Calculated properties

formula & symmetry & theory & density [g/cm³] \\
\hline
Hg$_{2}$BeTe$_{3}$ & Cmc2$_{1}$, orthorhombic & SCAN & 7.43 \\